Relaxed structures from a DFT study of Ni on Ga's site in GaAlAs2 (P-4m2)

They can include metastable forms and reference structures, such as a clean host or a free molecule. Learned potentials proposed many of the starting structures, and made any amorphous part.

A periodic cell (Al12As24Ga11Ni, charge +3), relaxed in DD-RSH-CAM:
48
Lattice="-4.0142 -8.0284 -5.6691 4.0142 -8.0284 5.6691 -8.0284 4.0142 5.6691" pbc="T T T"
Ni -4.017 -8.045 -5.539
Al -6.041 -6.009 -2.838
As -2.013 -12.041 -1.393
As -6.003 -8.036 -1.442
As -2.009 -8.038 -1.438
As -6.037 -4 -1.41
As -2.022 -4.007 -1.429
Ga -4.004 -8.034 -0.02
Ga -8.058 -4.021 -0.009
Ga -4.015 -4.023 -0.015
As -0.017 -13.958 1.448
As -4.034 -10.029 1.447
As -8.022 -6.036 1.416
As -4.012 -6.022 1.419
As 0.001 -6.033 1.432
As 0.019 -2.12 1.438
As -8.026 -2.004 1.43
As -4.001 -1.999 1.412
As 0.009 -10.003 1.46
Al -6.049 -10.035 2.839
Al -2.015 -10.034 2.825
Al -10.02 -6.046 2.815
Al -6.01 -6.025 2.807
Al -2.006 -6.021 2.816
Al -10.033 -2.017 2.81
Al -6.006 -2.027 2.797
Al -2.002 -2.027 2.807
As -6.01 -8.016 4.244
As -2.007 -8.022 4.241
As -6.027 -4.016 4.23
As -6.005 -0.015 4.225
As -6.077 -12.045 4.27
As 2.053 -7.998 4.267
As -2.011 -4.019 4.251
Ga -8.011 -7.978 5.634
Ga -8.021 -4.016 5.632
Ga -4.024 -4.013 5.646
Ga -8.018 -0.058 5.6
Ga -3.997 -0.016 5.633
Ga -4.003 -8.029 5.659
Ga 0.02 -8.017 5.651
Ga -0.014 -4.003 5.668
As -4.016 -6.013 7.089
As -0.017 -6.011 7.106
As -4.021 -2.007 7.094
Al -5.991 -6.008 8.504
Al -2.031 -6.019 8.501
Al -6.017 -1.992 8.49

A periodic cell (Al12As24Ga11Ni, charge -3), relaxed in DD-RSH-CAM:
48
Lattice="-4.0142 -8.0284 -5.6691 4.0142 -8.0284 5.6691 -8.0284 4.0142 5.6691" pbc="T T T"
Al -2.098 -10.064 -2.867
Al -5.923 -5.985 -2.892
Al -2.093 -5.964 -2.854
As -6.019 -8.009 -1.462
As -2.012 -8.016 -1.473
As -1.986 -12.061 -1.43
As -6.02 -3.999 -1.424
As -1.96 -3.973 -1.417
Ga -8.094 -3.988 -0.063
Ga -8.023 -8.016 -0.002
Ga -4.009 -8.017 -0.023
Ga -0.028 -8.012 -0.006
Ga -3.99 -3.968 -0.02
Ga -0.026 -12.112 0.1
Ga 0.008 -3.931 0.098
As 0.022 -14.19 1.341
As 0.008 -1.853 1.336
As -4.02 -10.022 1.421
As 0.003 -10.016 1.414
As -8.054 -5.998 1.431
As -4.022 -5.996 1.416
As 0.001 -6.019 1.432
As -8.056 -2 1.445
As -3.992 -1.982 1.44
Al -2 -10.022 2.834
Al -6.041 -6.026 2.837
Al -2.01 -6.022 2.842
Al -6.022 -1.971 2.828
Al -1.912 -2.009 2.791
Al -6.008 -10.103 2.89
Al 1.98 -9.941 2.894
Al 1.989 -6.107 2.898
As -6.02 -3.999 4.237
As -2.025 -4.007 4.247
As -6.035 0.034 4.243
As -6.15 -12.031 4.337
As -6.064 -8.033 4.25
As -2.025 -8.023 4.257
As 2.166 -8.029 4.343
Ga 0.086 -8.022 5.596
Ni -8.012 -12.034 5.664
Ga -4.046 -8.015 5.683
Ga -4.018 -4.015 5.71
Ga 0.017 -4.029 5.668
As -4.019 -6.024 7.144
As 0.024 -6.037 7.097
As -4.017 -1.989 7.125
Al -1.968 -5.925 8.548

A periodic cell (Al12As24Ga11Ni, charge -3, net moment 2 μB), relaxed in DD-RSH-CAM:
48
Lattice="-4.0142 -8.0284 -5.6691 4.0142 -8.0284 5.6691 -8.0284 4.0142 5.6691" pbc="T T T"
Al -2.059 -10.054 -2.834
Al -5.971 -5.991 -2.844
Al -2.059 -5.972 -2.83
As -2.008 -8.012 -1.456
As -1.973 -12.059 -1.431
As -6.03 -8.007 -1.436
As -6.009 -3.995 -1.411
As -1.952 -3.974 -1.422
Ga -3.989 -12.054 0.003
Ga -8.012 -8.011 0.041
Ga -4.01 -8.007 -0.008
Ga -0.028 -8.015 0.002
Ga -8.059 -3.99 -0.025
Ga -3.974 -3.975 0.001
Ga 0.003 -12.111 0.083
Ga 0.028 -3.929 0.082
As 0.004 -14.142 1.418
As -4.005 -10.013 1.395
As -0.009 -10.028 1.403
As -8.045 -5.986 1.439
As -4.025 -6.002 1.416
As -0.014 -6.007 1.412
As -8.048 -2.006 1.448
As -4.008 -1.98 1.437
As -0.002 -1.9 1.421
Al -5.99 -10.06 2.842
Al -2.005 -10.019 2.835
Al -6.032 -6.04 2.845
Al -2.015 -6.025 2.841
Al -6.024 -1.963 2.842
Al -1.961 -2.001 2.835
Al 1.972 -9.977 2.855
Al 1.973 -6.066 2.856
As -6.033 -12.029 4.24
As -2.034 -8.025 4.246
As -6.032 -4.002 4.228
As -6.036 -8.043 4.252
As 2.022 -8.024 4.258
As -2.025 -4.011 4.251
As -6.011 0.038 4.251
Ga 0.022 -8.027 5.632
Ga -4.025 -8.021 5.707
Ga -4.034 -4.016 5.702
As -4.021 -6.014 7.128
As 0.022 -6.042 7.081
As -4.022 -2.006 7.116
Al -1.966 -5.97 8.511
Ni -4.008 -4.009 11.25

A periodic cell (Al12As24Ga11Ni, charge +1), relaxed in DD-RSH-CAM:
48
Lattice="-4.0142 -8.0284 -5.6691 4.0142 -8.0284 5.6691 -8.0284 4.0142 5.6691" pbc="T T T"
Al -6.011 -6.043 -2.881
As -5.97 -4.022 -1.457
As -1.994 -4.018 -1.464
As -2.033 -12.039 -1.432
As -6.023 -8.031 -1.43
As -2.011 -8.029 -1.446
Ga -0.022 -12.063 -0.025
Ga -8 -8.054 0.032
Ga -4.011 -8.024 -0.019
Ga -7.938 -4.033 -0.01
Ga -3.981 -4.012 -0.032
As -0.017 -14.12 1.36
As -4.021 -10.028 1.421
As -0.015 -10.043 1.422
As -7.998 -6.025 1.442
As -4.008 -6.015 1.419
As 0.005 -6.024 1.425
As -8.005 -2.015 1.441
As -4.018 -2.008 1.416
As 0.008 -1.961 1.38
Al -2.02 -10.026 2.82
Al 1.979 -9.984 2.839
Al -10.043 -6.022 2.791
Al -5.999 -6.034 2.84
Al -2.007 -6.011 2.82
Al -10.06 -2.033 2.768
Al -6.002 -2.01 2.838
Al -1.987 -1.991 2.79
Al -5.993 -10.06 2.877
Al 1.99 -6.039 2.858
As -2.072 -8.018 4.242
As -6.009 -4.02 4.249
As -2.006 -4.005 4.227
As -5.96 -12.033 4.341
As -6.022 -8.029 4.266
As 1.931 -8.029 4.327
As -5.986 -0.005 4.268
Ga -8.031 -4.017 5.635
Ga -8.018 0.012 5.627
Ga -4.039 -8.019 5.702
Ga -0.091 -8.013 5.663
Ga -4 -3.998 5.67
Ga -0.015 -4.01 5.665
As -4.018 -5.992 7.136
As -0.036 -6.013 7.123
As -4.005 -2.035 7.16
Al -2.014 -5.987 8.553
Ni -4.022 -4.033 11.189

A periodic cell (Al12As24Ga11Ni, charge +1, net moment 2 μB), relaxed in DD-RSH-CAM with forces of up to 0.12 eV/Å left:
48
Lattice="-4.0142 -8.0284 -5.6691 4.0142 -8.0284 5.6691 -8.0284 4.0142 5.6691" pbc="T T T"
Al -6.004 -6.001 -2.854
As -2.004 -12.067 -1.414
As -6.022 -8.022 -1.432
As -2.006 -8.022 -1.438
As -6.015 -4 -1.421
As -2.008 -3.99 -1.431
Ga -8.023 -8.024 -0.008
Ga -4.011 -8.024 -0.024
Ga -8.043 -4.002 -0.044
Ga -4.007 -4.001 -0.014
Ni -0.017 -0.065 0.037
As 0.006 -14.062 1.438
As -4.019 -10.03 1.42
As -0.006 -10.041 1.421
As -8.028 -6.012 1.424
As -4.016 -6.019 1.422
As -0.001 -6.03 1.423
As -8.027 -2.008 1.432
As -4.012 -1.993 1.423
As 0.003 -2.098 1.506
Al -6.012 -10.058 2.833
Al -2.013 -10.031 2.815
Al -10.019 -6.034 2.837
Al -6.021 -6.02 2.816
Al -2.011 -6.02 2.816
Al -10.044 -1.986 2.814
Al -6.016 -1.994 2.815
Al -2.018 -2.017 2.839
As -6.02 -8.032 4.239
As -2.018 -8.027 4.241
As -6.017 -4.011 4.235
As -6.011 0.013 4.238
As -6.055 -12.032 4.278
As 2.027 -8.02 4.254
As -2.017 -4.033 4.258
Ga 0.013 -8.015 5.618
Ga -8.027 -4.018 5.634
Ga -8.025 0.001 5.631
Ga -8.021 -8.053 5.653
Ga -4.018 -8.025 5.661
Ga -4.019 -4.016 5.669
Ga 0.001 -4.018 5.661
As -4.011 -6.024 7.112
As 0.002 -6.031 7.101
As -4.011 -2.009 7.107
Al -6.032 -5.982 8.486
Al -1.992 -5.975 8.502
Al -6.025 -2.023 8.488

A periodic cell (Al12As24Ga11Ni, net moment 1 μB), relaxed in DD-RSH-CAM:
48
Lattice="-4.0142 -8.0284 -5.6691 4.0142 -8.0284 5.6691 -8.0284 4.0142 5.6691" pbc="T T T"
Al -5.998 -6.02 -2.85
As -2.02 -12.064 -1.443
As -6.021 -8.026 -1.427
As -2 -8.024 -1.433
As -6 -4.01 -1.43
As -2.002 -3.993 -1.435
Ga -0.016 -12.092 -0.018
Ga -8.015 -8.037 0.016
Ga -4.008 -8.021 -0.012
Ga -8.009 -4.011 -0.019
Ga -4 -4.007 -0.006
As 0.021 -14.079 1.443
As -0.008 -10.065 1.406
As -4.016 -10.033 1.411
As -8.02 -6.016 1.429
As -4.017 -6.018 1.43
As -0.013 -5.998 1.402
As -8.012 -2.007 1.438
As -4.009 -1.999 1.428
As 0.018 -1.973 1.447
Al -5.998 -10.071 2.846
Al -2.011 -10.039 2.818
Al 1.988 -10.02 2.811
Al -10.033 -6.027 2.831
Al -6.022 -6.027 2.839
Al -2.008 -6.024 2.829
Al 1.979 -6.043 2.816
Al -10.031 -1.998 2.828
Al -6.008 -2 2.841
Al -1.985 -2.006 2.824
As -6.027 -8.042 4.243
As -2.041 -8.035 4.24
As 1.938 -8.035 4.208
As -6.02 -4.014 4.247
As -2.01 -4.019 4.238
As -6.003 -12.04 4.278
As -6.006 0.013 4.251
Ga -0.025 -8.031 5.641
Ga -4.031 -8.026 5.678
Ga -8.032 -4.016 5.66
Ga -4.009 -4.015 5.674
Ga 0 -4.026 5.663
Ga -8.025 0.051 5.657
As -4.004 -6.017 7.115
As 0.004 -6.036 7.095
As -4.01 -2.022 7.12
Al -1.982 -5.987 8.519
Ni -4.061 -4.016 11.26

A periodic cell (Al12As24Ga11Ni, charge -1, net moment 2 μB), relaxed in HSE06:
48
Lattice="-4.0142 -8.0284 -5.6691 4.0142 -8.0284 5.6691 -8.0284 4.0142 5.6691" pbc="T T T"
Al -2.052 -10.042 -2.85
Al -6.028 -5.997 -2.813
Al -2.053 -5.997 -2.832
As -2.002 -12.045 -1.425
As -6.032 -8.025 -1.421
As -2.009 -8.023 -1.433
As -6.026 -3.997 -1.399
As -1.998 -4 -1.41
Ga -0.012 -12.075 0.04
Ga -4.014 -8.024 -0.006
Ga -0.009 -8.021 0.009
Ga -8.062 -4.018 -0.019
Ga -4.009 -4.002 0.01
Ga 0.002 -3.963 0.036
As -0.046 -14.079 1.448
As -4.007 -10.031 1.414
As 0.013 -10.03 1.429
As -8.047 -6.026 1.424
As -4.019 -6.023 1.431
As 0.01 -6.012 1.431
As -8.059 -2.017 1.427
As -4.018 -1.999 1.434
As -0.015 -1.924 1.385
Al -6.009 -10.079 2.837
Al -2.001 -10.032 2.838
Al -6.039 -6.044 2.84
Al -2.003 -6.023 2.84
Al -6.038 -2.014 2.832
Al -1.982 -2.003 2.822
Al 2.016 -10 2.867
Al 2.008 -6.064 2.874
As -6.026 -12.085 4.21
As -6.038 -8.058 4.246
As -6.03 -4.026 4.244
As -2.01 -4.011 4.247
As -6.033 -0.006 4.243
As -1.999 -8.03 4.253
As 2.104 -8.037 4.313
Ga 0.056 -8.038 5.637
Ni -7.93 -11.974 5.673
Ga -4.024 -8.042 5.666
Ga -4.017 -4.025 5.674
Ga 0.007 -4.025 5.67
Ga -4.025 -0.012 5.675
As -4.016 -6.037 7.091
As 0.012 -6.042 7.077
As -4.019 -2.019 7.1
Al -1.986 -6.032 8.482

A periodic cell (Al12As24Ga11Ni, charge -1, net moment 2 μB), relaxed in DD-RSH-CAM:
48
Lattice="-4.0142 -8.0284 -5.6691 4.0142 -8.0284 5.6691 -8.0284 4.0142 5.6691" pbc="T T T"
Al -2.041 -10.069 -2.845
Al -6.021 -5.994 -2.814
Al -2.017 -5.987 -2.804
As -2.008 -8.038 -1.451
As -2.006 -12.067 -1.427
As -6.018 -8.032 -1.439
As -6.034 -3.99 -1.41
As -1.978 -3.988 -1.403
Ni 0.005 -15.982 0.046
Ga -0.009 -12.059 0.018
Ga -4.007 -8.024 -0.01
Ga -0.01 -8.026 -0.001
Ga -8.062 -4.011 -0.013
Ga -4.009 -4.002 -0.005
Ga 0.018 -3.99 0.037
As -4.012 -10.029 1.423
As -0.006 -10.037 1.409
As -8.037 -6.025 1.43
As -4.015 -6.014 1.423
As -0.001 -6.023 1.423
As -8.043 -2.008 1.438
As -3.997 -2.009 1.437
As 0.004 -1.984 1.405
As -0.003 -13.992 1.501
Al -6.012 -10.077 2.849
Al -2.005 -10.021 2.837
Al 1.992 -10.02 2.836
Al 2 -6.065 2.849
Al -6.025 -6.033 2.832
Al -2.009 -6.03 2.837
Al -6.017 -2.013 2.827
Al -1.966 -2.027 2.828
As -6.038 -12.069 4.238
As 2.036 -8.053 4.242
As -6.037 -8.044 4.234
As -6.021 -4.022 4.238
As -2.021 -4.026 4.248
As -6.024 -0.008 4.229
As -2.014 -8.025 4.254
Ga 0.034 -8.042 5.638
Ga -4.028 -8.036 5.669
Ga -4.019 -4.03 5.689
Ga 0.001 -4.018 5.673
Ga -4.014 -0.006 5.666
As -4.014 -6.043 7.107
As 0.012 -6.04 7.081
As -4.013 -2.009 7.101
Al -1.986 -6.014 8.503

A periodic cell (Al12As24Ga11Ni, charge +2, atomic moments summing to 1 μB), relaxed in HSE06:
48
Lattice="-4.0142 -8.0284 -5.6691 4.0142 -8.0284 5.6691 -8.0284 4.0142 5.6691" pbc="T T T"
Ni -4.019 -8.038 -5.578
Al -6.042 -6.047 -2.878
As -2.015 -4.03 -1.452
As -2.027 -12.031 -1.413
As -6.016 -8.044 -1.444
As -2.025 -8.043 -1.434
As -6.013 -4.027 -1.447
Ga -4.037 -12.012 0.001
Ga -4.028 -8.028 -0.007
Ga -8.027 -4.041 -0.026
Ga -4.013 -4.032 -0.026
As -0.008 -14.028 1.346
As 0.005 -2.05 1.342
As -8.006 -6.038 1.419
As -4.007 -6.025 1.411
As 0.021 -6.047 1.447
As -8.007 -2.019 1.41
As -4.013 -2.011 1.383
As -4.042 -10.033 1.451
As 0.004 -10.002 1.465
Al -2.026 -10.029 2.835
Al -10.034 -6.012 2.781
Al -6.002 -6.014 2.821
Al -2.009 -6.014 2.818
Al -10.03 -2.044 2.774
Al -6.001 -2.025 2.805
Al -2.011 -2 2.78
Al -6.046 -10.04 2.88
As -2.013 -8.015 4.248
As -6.013 -4.014 4.24
As -2 -4.005 4.224
As -5.998 -0.023 4.236
As -6 -8.013 4.263
As -6.113 -12.039 4.383
As 2.093 -8.009 4.382
Ga -8.025 -7.956 5.616
Ga -8.026 -4.013 5.628
Ga -8.018 -0.066 5.595
Ga -4.001 -8.023 5.686
Ga -0.009 -8.015 5.651
Ga -4.005 -3.999 5.653
Ga -4 -0.011 5.666
As -4.013 -5.995 7.105
As -0.042 -5.995 7.103
As -4.006 -2.022 7.109
Al -5.999 -5.994 8.528
Al -2.044 -6.009 8.541
Al -5.997 -2.011 8.527

A periodic cell (Al12As24Ga11Ni, charge +1, atomic moments summing to 1.6 μB), relaxed in HSE06 with forces of up to 0.16 eV/Å left:
48
Lattice="-4.0142 -8.0284 -5.6691 4.0142 -8.0284 5.6691 -8.0284 4.0142 5.6691" pbc="T T T"
Ni -4.009 -8.022 -5.612
Al -6.032 -6.031 -2.848
As -2.025 -12.051 -1.435
As -6.028 -8.03 -1.421
As -2.011 -8.033 -1.418
As -6.028 -4.015 -1.428
As -2.025 -4.004 -1.439
Ga -4.023 -8.028 0
Ga -8.056 -4.024 -0.026
Ga -4.024 -4.01 -0.007
As -0.007 -14.075 1.399
As -4.023 -10.04 1.429
As 0.008 -10.041 1.437
As -8.026 -6.019 1.423
As -4.013 -6.019 1.419
As 0.01 -6.023 1.437
As -8.023 -2.013 1.416
As -4.015 -1.996 1.414
As -0.002 -1.978 1.384
Al -6.03 -10.064 2.842
Al -2.012 -10.04 2.826
Al -10.038 -6.012 2.812
Al -6.018 -6.02 2.823
Al -2.007 -6.02 2.826
Al -10.032 -2.022 2.811
Al -6.019 -2.011 2.82
Al -2.006 -1.996 2.816
As -6.008 -8.039 4.236
As -1.992 -8.031 4.241
As -6.015 -4.016 4.242
As -1.999 -4.012 4.232
As -6.015 0.006 4.234
As -6.125 -12.043 4.33
As 2.111 -8.028 4.333
Ga -8.026 -8.026 5.615
Ga 0.029 -8.024 5.647
Ga -8.022 -4.014 5.646
Ga -8.029 -0.007 5.618
Ga -3.999 -8.036 5.658
Ga -4.003 -4.009 5.658
Ga -0.005 -4.012 5.667
Ga -4.017 0.002 5.67
As -4.01 -6.022 7.083
As -0.015 -6.019 7.096
As -4.011 -2.012 7.093
Al -6.001 -5.993 8.503
Al -2.02 -5.995 8.508
Al -6.003 -2.033 8.51

A periodic cell (Al12As24Ga11Ni, atomic moments summing to 2.2 μB), relaxed in HSE06 with forces of up to 0.11 eV/Å left:
48
Lattice="-4.0142 -8.0284 -5.6691 4.0142 -8.0284 5.6691 -8.0284 4.0142 5.6691" pbc="T T T"
Ni -4.011 -8.021 -5.607
Al -6.02 -6.023 -2.852
As -2.02 -12.047 -1.439
As -6.024 -8.03 -1.435
As -2.01 -8.033 -1.433
As -6.029 -4.017 -1.432
As -2.018 -4.008 -1.441
Ga -4.019 -8.029 -0.004
Ga -8.06 -4.02 -0.024
Ga -4.021 -4.008 -0.007
As -0.002 -14.056 1.388
As -4.021 -10.037 1.424
As 0.007 -10.034 1.432
As -8.027 -6.019 1.415
As -4.01 -6.019 1.414
As 0.01 -6.027 1.432
As -8.025 -2.014 1.414
As -4.013 -1.998 1.412
As -0.002 -1.996 1.373
Al -2.01 -10.038 2.832
Al -10.047 -6.021 2.81
Al -6.018 -6.022 2.826
Al -2.004 -6.022 2.833
Al -10.04 -2.013 2.814
Al -6.019 -2.011 2.824
Al -1.996 -2.005 2.813
Al -6.026 -10.065 2.851
As -6.014 -8.035 4.232
As -1.996 -8.032 4.242
As -6.017 -4.016 4.238
As -2.005 -4.011 4.235
As -6.017 0.002 4.228
As -6.118 -12.043 4.312
As 2.105 -8.03 4.316
Ga -8.029 -8.018 5.638
Ga 0.032 -8.023 5.65
Ga -8.029 -0.012 5.639
Ga -4.007 -8.033 5.665
Ga -8.027 -4.015 5.656
Ga -4.009 -4.013 5.67
Ga -0.003 -4.015 5.67
Ga -4.015 -0.001 5.665
As -4.012 -6.025 7.088
As -0.012 -6.021 7.093
As -4.01 -2.007 7.091
Al -6.008 -5.992 8.517
Al -2.016 -5.994 8.518
Al -6.006 -2.036 8.521

A periodic cell (Al12As24Ga11Ni, charge -1, atomic moments summing to 1.7 μB), relaxed in HSE06 with forces of up to 0.13 eV/Å left:
48
Lattice="-4.0142 -8.0284 -5.6691 4.0142 -8.0284 5.6691 -8.0284 4.0142 5.6691" pbc="T T T"
Al -2.034 -10.043 -2.861
Al -5.982 -6.026 -2.876
Al -2.034 -6.018 -2.862
As -2.011 -12.05 -1.438
As -6.027 -8.029 -1.44
As -2.003 -8.03 -1.443
As -5.989 -4.022 -1.446
As -1.988 -4.007 -1.444
Ga -0.016 -12.092 0.02
Ga -8.019 -8.036 0.014
Ga -4.015 -8.026 -0.018
Ga -0.008 -8.03 -0.005
Ga -7.988 -4.02 -0.016
Ga -3.991 -4.002 -0.017
Ga 0.005 -3.968 0.017
As 0.012 -14.146 1.364
As -4.02 -10.03 1.414
As -0.005 -10.046 1.41
As -8.018 -6.022 1.431
As -4.015 -6.016 1.41
As -0.005 -6.012 1.409
As -8.018 -2.016 1.432
As -4.007 -2.004 1.421
As 0.018 -1.917 1.361
Al -2.009 -10.036 2.826
Al -6.015 -6.03 2.843
Al -2.01 -6.018 2.828
Al -6.009 -2.001 2.841
Al -1.961 -2.003 2.798
Al -6.005 -10.077 2.872
Al 1.984 -9.999 2.851
Al 1.982 -6.055 2.852
As -2.052 -8.027 4.237
As -6.015 -4.016 4.248
As -2.013 -4.007 4.235
As -6.012 0.007 4.248
As -6.007 -12.043 4.326
As -6.034 -8.038 4.251
As 1.965 -8.027 4.284
Ga -4.036 -8.028 5.691
Ga -0.042 -8.027 5.65
Ga -4.008 -4.015 5.69
Ga -0.001 -4.017 5.663
As -4.01 -6.019 7.121
As -0.003 -6.024 7.088
As -4.011 -2.013 7.12
Al -1.986 -5.98 8.54
Ni -4.04 -4.014 11.234

A periodic cell (Al12As24Ga11Ni, charge -2, atomic moments summing to 0.9 μB), relaxed in HSE06 with forces of up to 0.14 eV/Å left:
48
Lattice="-4.0142 -8.0284 -5.6691 4.0142 -8.0284 5.6691 -8.0284 4.0142 5.6691" pbc="T T T"
Al -2.059 -10.064 -2.85
Al -5.962 -6.002 -2.867
Al -2.062 -5.99 -2.851
As -2.005 -8.026 -1.454
As -1.991 -12.069 -1.43
As -6.031 -8.023 -1.443
As -6.012 -4.007 -1.423
As -1.978 -3.99 -1.424
Ga -8.029 -8.029 0.006
Ga -4.012 -8.02 -0.026
Ga -0.019 -8.028 -0.005
Ga -8.059 -4.007 -0.046
Ga -3.996 -3.987 -0.014
Ga -0.011 -12.125 0.056
Ga 0.004 -3.938 0.056
As 0.008 -14.171 1.381
As -4.008 -10.026 1.401
As 0.003 -10.047 1.4
As -8.042 -6.012 1.424
As -4.019 -6.011 1.413
As -0.006 -6.012 1.405
As -8.043 -2.012 1.431
As -4.002 -1.993 1.428
As 0.006 -1.9 1.392
Al -1.998 -10.037 2.823
Al -6.034 -6.033 2.835
Al -2.007 -6.027 2.831
Al -6.022 -1.989 2.829
Al -1.951 -2.018 2.813
Al -5.999 -10.091 2.851
Al 1.985 -9.982 2.856
Al 1.982 -6.08 2.854
As -6.044 -8.046 4.241
As -2.029 -8.034 4.243
As -6.024 -4.011 4.239
As -6.027 0.018 4.243
As -6.068 -12.041 4.281
As 2.065 -8.03 4.28
As -2.018 -4.022 4.25
Ga 0.039 -8.032 5.609
Ga -4.036 -8.032 5.675
Ga -4.018 -4.025 5.691
Ga 0.015 -4.031 5.664
As -4.013 -6.031 7.115
As 0.02 -6.042 7.081
As -4.016 -2.01 7.107
Al -1.971 -5.966 8.519
Ni -4.011 -4.027 11.278

A periodic cell (Al12As24Ga11Ni, charge +3), relaxed in HSE06:
48
Lattice="-4.0142 -8.0284 -5.6691 4.0142 -8.0284 5.6691 -8.0284 4.0142 5.6691" pbc="T T T"
Ni -4.002 -8.031 -5.557
Al -6.057 -6.047 -2.848
As -2.053 -4.041 -1.452
As -2.025 -12.017 -1.404
As -5.999 -8.042 -1.432
As -2.025 -8.045 -1.41
As -6.061 -4.023 -1.431
Ga -4.036 -12.007 0.003
Ga -4.023 -8.033 0.018
Ga -8.062 -4.04 0.041
Ga -4.044 -4.036 -0.008
As -0.046 -14.07 1.31
As 0.006 -2.011 1.289
As -8.023 -6.052 1.424
As -4.005 -6.024 1.422
As -8.031 -2.001 1.411
As -4.012 -2.02 1.409
As -4.04 -10.042 1.467
As 0.022 -10.001 1.486
As 0.028 -6.042 1.463
Al -2.014 -10.038 2.84
Al -10.038 -5.999 2.791
Al -6.003 -6.015 2.819
Al -1.999 -6.011 2.826
Al -10.045 -2.067 2.78
Al -6.021 -2.037 2.807
Al -2.008 -1.986 2.788
Al -6.071 -10.014 2.851
As -1.949 -8.021 4.238
As -6.018 -4.018 4.236
As -1.983 -3.993 4.212
As -6.014 -0.024 4.227
As -5.992 -8.015 4.254
As -6.209 -12.052 4.358
As 2.191 -7.996 4.379
Ga -8.011 -7.948 5.614
Ga -8.014 -4.014 5.635
Ga -4 -3.995 5.624
Ga -8.038 -0.09 5.579
Ga -4.006 -0.003 5.636
Ga -3.969 -8.03 5.654
Ga 0.025 -8.016 5.734
As -4.009 -6.001 7.055
As -0.035 -5.971 7.116
As -4.002 -2.009 7.067
Al -5.955 -6.031 8.514
Al -2.071 -6.047 8.508
Al -5.961 -1.964 8.505

A periodic cell (Al12As24Ga11Ni, charge -3), relaxed in HSE06:
48
Lattice="-4.0142 -8.0284 -5.6691 4.0142 -8.0284 5.6691 -8.0284 4.0142 5.6691" pbc="T T T"
Al -2.091 -10.061 -2.869
Al -5.928 -5.985 -2.891
Al -2.09 -5.968 -2.855
As -6.024 -8.009 -1.456
As -2.009 -8.016 -1.464
As -1.992 -12.057 -1.425
As -6.015 -3.997 -1.422
As -1.966 -3.978 -1.412
Ga -8.09 -3.985 -0.067
Ga -3.998 -12.058 0.003
Ga -8.023 -8.02 0.003
Ga -4.012 -8.014 -0.025
Ga -0.025 -8.015 -0.002
Ga -3.993 -3.968 -0.017
Ga -0.028 -12.108 0.096
Ga 0.005 -3.933 0.094
As 0.019 -14.184 1.337
As 0.008 -1.859 1.337
As -4.02 -10.019 1.413
As 0.003 -10.018 1.414
As -8.051 -5.995 1.421
As -4.021 -5.997 1.415
As 0.002 -6.019 1.427
As -8.052 -2.002 1.442
As -3.994 -1.978 1.431
Al -2.003 -10.021 2.832
Al -6.042 -6.027 2.837
Al -2.008 -6.022 2.842
Al -6.019 -1.972 2.83
Al -1.919 -2.009 2.792
Al -6.006 -10.1 2.892
Al 1.984 -9.947 2.894
Al 1.988 -6.102 2.898
As -6.021 -4 4.242
As -6.148 -12.032 4.338
As -6.06 -8.031 4.257
As -2.03 -8.024 4.259
As 2.164 -8.029 4.341
As -2.021 -4.008 4.253
As -6.032 0.031 4.251
Ga 0.084 -8.017 5.591
Ni -8.013 -12.036 5.664
Ga -4.045 -8.018 5.686
Ga -4.016 -4.014 5.709
As -4.018 -6.022 7.136
As 0.021 -6.038 7.094
As -4.016 -1.994 7.125
Al -1.971 -5.93 8.549

A periodic cell (Al12As24Ga11Ni, charge +1), relaxed in HSE06:
48
Lattice="-4.0142 -8.0284 -5.6691 4.0142 -8.0284 5.6691 -8.0284 4.0142 5.6691" pbc="T T T"
Al -6.025 -6.073 -2.91
As -5.946 -4.046 -1.491
As -2.009 -4.038 -1.482
As -2.05 -12.017 -1.447
As -6.023 -8.038 -1.438
As -2.021 -8.037 -1.425
Ga -8.008 -8.049 0.025
Ga -4.03 -8.039 0.001
Ga -7.892 -4.048 -0.002
Ga -3.987 -4.027 -0.027
As -0.011 -14.192 1.274
As 0.018 -1.888 1.261
As -7.987 -6.041 1.435
As -4.011 -6.025 1.406
As 0.014 -6.013 1.444
As -7.991 -2.023 1.416
As -4.025 -2.014 1.394
As -4.052 -10.043 1.456
As 0.006 -10.032 1.455
Al -2.025 -10.033 2.83
Al -10.04 -5.982 2.763
Al -5.993 -6.022 2.846
Al -2.018 -6.006 2.822
Al -10.041 -2.066 2.751
Al -6.001 -2.025 2.838
Al -1.989 -1.962 2.753
Al -6.04 -10.069 2.921
Al 2.021 -9.991 2.883
Al 2.015 -6.039 2.882
As -2.076 -8.015 4.233
As -1.998 -3.977 4.197
As -5.988 -0.013 4.248
As -6.02 -8.026 4.271
As -6.006 -4.02 4.26
As -5.99 -12.048 4.479
As 1.967 -8.009 4.451
Ga -8.053 -8.022 5.62
Ga -8.026 -4.011 5.648
Ga -8.019 -0.006 5.599
Ga -4.031 -8.016 5.711
Ga -0.125 -8.011 5.686
Ga -3.988 -3.998 5.67
Ga -0.03 -3.987 5.667
As -4.006 -5.99 7.129
As -0.057 -5.984 7.108
As -4.005 -2.028 7.138
Al -2.03 -5.986 8.583
Ni -4.02 -4.016 11.181
